First-principles data

formula; symmetry; case; theory; remark; E_vac − E_CBM [eV]
anti-K2NiF4-type Ca4P2O(100); -; 8.9 Å film; DFT-PBEsol; -; 2.07
ordered InSe0.5S0.5; R3m, rhombohedral; freestanding sheet, 3 layers; DFT-HSE06; doubtful; 4.45